DFT results

According to r2SCAN, Zr8C4N3 [R-3m] has a γ (most stable face and termination) of 1.69 J m⁻² and a work function of the most stable termination of the lowest-energy surface of 3.22 eV.
According to r2SCAN, ZrPtSi [Pnma] has a γ (most stable face and termination) of 1.86 J m⁻² and a work function of the most stable termination of the lowest-energy surface of 4.31 eV.
At the r2SCAN level, Zr2IrAl3 [P63/mmc] shows a γ (most stable face and termination) of 1.69 J m⁻².
According to r2SCAN, ScWSi [Pnma] has a γ (most stable face and termination) of 1.69 J m⁻².
According to r2SCAN+rVV10, Y5SiS4 [I4/m] has a γ (most stable face and termination) of 0.89 J m⁻² and a work function of the most stable termination of the lowest-energy surface of 2.62 eV.
At the r2SCAN level, HfMoN [P4/nmm] shows a γ (most stable face and termination) of 1.53 J m⁻².
At the r2SCAN level, Y4Sn2C [I4/mmm] shows a γ (most stable face and termination) of 0.64 J m⁻².
According to r2SCAN, Ti6Rh7Ga16 [Fm-3m] has a γ (most stable face and termination) of 0.97 J m⁻² and a work function of the most stable termination of the lowest-energy surface of 4.32 eV.